DFT results

* Fm-3m CaS(100)/Pm-3m SrZrO3(100): r2SCAN+rVV10 with HSE06 band edges valence-band edge of CaS above that of SrZrO3 1.74 eV, conduction-band edge of CaS above that of SrZrO3 0.291 eV
* Fm-3m PbTe(100)/I41/a SrMoO4(112): r2SCAN+rVV10 with HSE06 band edges valence-band edge of PbTe above that of SrMoO4 3.53 eV, conduction-band edge of PbTe above that of SrMoO4 -1.26 eV